Computed values

## RhBr3 (rhodium tribromide) (P6_3/mcm), (10-10)-oriented surface
r²SCAN+U+rVV10 results
surface energy: 0.13 J/m2

## La2 O1 S2 (P2_1/c)
r2SCAN results
shear modulus: 36 GPa
Young's modulus: 94 GPa

## Gd2 O6 Ti1 Zn1 (P2_1/c)
r2SCAN results
net magnetic moment: 0.00 μB/atom

## Ba1 O11 Ta2 V2 (R-3m)
r2SCAN results
bulk modulus: 95 GPa

## C1 In1 Y3(210) surface (Pm-3m)
r2SCAN results
surface energy: 1.56 J/m2

## Bi3 Te1 Y4 (I4/mmm)
r2SCAN results
formation energy: -1.26 eV/atom

## Ga2MoO6 (P42/mnm)
AMSET without the carriers' screening of phonons (r²SCAN's bands fitted to HSE06's, with spin-orbit coupling) results
mobility of electrons at 900 K by AMSET: 4 cm²/(V s)
peak power factor with electrons at 900 K by AMSET: 2.8 μW/(cm K²)
Seebeck coefficient with 10¹⁹ electrons per cm³ at 900 K by AMSET: -389 μV/K
peak figure of merit with electrons at 900 K for an assumed lattice: 0.21
mobility of electrons at 900 K by AMSET along the second-best axis: 2 cm²/(V s)
rate at which polar phonons scatter electrons in the pure crystal at 900 K: 545.1 per ps

## Sc2OsPt (Fm-3m), (111) surface
r²SCAN+rVV10 results
work function: 3.77 eV

## S4 Si1 Sr2 (P2_1/m)
AMSET without the carriers' screening of phonons (r²SCAN's bands fitted to HSE06's, with spin-orbit coupling) results
mobility of holes at 600 K by AMSET: 1 cm²/(V s)
peak power factor with holes at 600 K by AMSET: 2.3 μW/(cm K²)
Seebeck coefficient with 10¹⁹ holes per cm³ at 600 K by AMSET: 480 μV/K
peak figure of merit with holes at 600 K for an assumed lattice: 0.12
mobility of holes at 600 K by AMSET along the second-best axis: 0.0 cm²/(V s)
rate at which polar phonons scatter holes in the pure crystal at 600 K: 1095.1 per ps

## AgGaSeS (Cc), temperature: 300
Boltzmann equation in PBEsol results
mean lattice thermal conductivity at 300 K by the Boltzmann equation in PBEsol: 0.90 W/(m K)
lattice thermal conductivity in its worst direction at 300 K by the Boltzmann equation in PBEsol: 0.82 W/(m K)
ratio of the best direction's lattice thermal conductivity to the worst's at 300 K by the Boltzmann equation in PBEsol: 1.23
mean width of the phonons, as a share of their frequency, at 300 K by the Boltzmann equation in PBEsol: 3.87 %
share of the lattice thermal conductivity that is tunnelling between modes at 300 K by the Boltzmann equation in PBEsol: 11.65 %

## Ra3Cr2S6 (R-3c)
r2SCAN results
formation energy: -1.72 eV/atom

## Rh1 Sc3 Si3 (Pnma)
r2SCAN results
bulk modulus: 127 GPa

## Bi4 Sn2 Tl3 (Cccm)
r²SCAN+rVV10, for the best-conducting or the mean polarisation results
energy of the lowest plasmon for the best-conducting or the mean polarisation: 11.61 eV

## Mg1 O4 Sn1 Zn1 (Imma)
r²SCANh results
volume: 11.4 Å³/atom

## Fe7 Ni3(510) surface (C2/m)
r2SCAN results
work function: 4.78 eV

## ordered SnSe0.5S0.5 (Pmn2_1)
r²SCAN+rVV10 results
shear modulus: 21 GPa
Young's modulus: 52 GPa

## Ca1 Gd4 O7 (C2/m)
r2SCAN results
remark: the magnetic order is undecided
net magnetic moment: 0.58 μB/atom

## Cr3 Ir1 N1 (Pm-3m)
r2SCAN results
density: 10.29 g/cm³
energy above competing phases: 94 meV/atom
cohesive energy: 4.83 eV/atom
states at Fermi level: 0.59 per eV per atom

## CaLaHg6 (P-6m2)
r2SCAN results
net magnetic moment: 0.00 μB/atom

## Bi2 Ni1 Ti4 (I4/mcm)
r2SCAN results
volume: 19.4 Å³/atom

## Sn2Te5 (C2/m)
TASK results
computed band gap: 0.00 eV

## Ag1 Cs1 F6 Ge1 (P312)
r²SCAN, static, by perturbation theory results
largest static d for like polarisations: 0.08 pm/V
powder-averaged static d: 0.0534 pm/V

## AuScS2 (R-3m)
the Bethe-Salpeter equation (on r²SCAN's bands) results
binding energy of the lowest singlet exciton by the Bethe-Salpeter equation: 0.172 eV
best-polarised oscillator strength of the first bright exciton: 1.44 per nm³
total oscillator strength of the first bright exciton: 0.96 per nm³
separation of the lowest singlet from the first that isn't dark: 16 meV
height of the first bright exciton above the lowest singlet: 20 meV

## Mo2 Ni3 O11 Te1 (C2/m)
r²SCAN+U, with HSE06's ε∞ results
highest vibration at Γ, with the longitudinal shift: 984 cm⁻¹

## S1 Se1 Tl1(111) surface (C2)
r²SCAN+rVV10 results
remark: may be polar
surface energy: 0.30 J/m2

## cubic BaCl2 (Fm-3m)
HSE06, on the structure from r²SCAN+rVV10, of the electrons alone, at long wavelengths results
birefringence in HSE06: 0.000
refractive index in HSE06: 1.661
observed: BaCl2 (α, Pnma): refractive index 1.73 (at 589 nm)

## Ba1 Mg4 Si3(112) surface (P4/mmm)
r2SCAN results
surface energy: 0.88 J/m2

## Rh2 Si1 (Pnma)
r²SCAN+rVV10 results
net magnetic moment: 0.00 μB/atom

## K1 Li1 S1 (P4/nmm)
r²SCAN+rVV10 results
formation energy: -1.44 eV/atom

## Hf3N4 (trihafnium tetranitride) (Pnma)
r2SCAN results
formation energy: -1.80 eV/atom

## Al1 Re3 Ti4 (Pmmm)
r2SCAN results
shear modulus: 79 GPa
Young's modulus: 211 GPa

## Hf5 K4 O12 (P-3m1)
r2SCAN results
density: 6.85 g/cm³
energy above competing phases: -21 meV/atom
cohesive energy: 6.54 eV/atom